boron diffusing along a symmetric Σ3 (111)[1-10] tilt boundary in FCC copper
functional: RPBE
remark: the same calculation in r2SCAN missed its lab check
segregation energy from the energetically most favorable site in bulk copper (negative if exothermic): 0.01 eV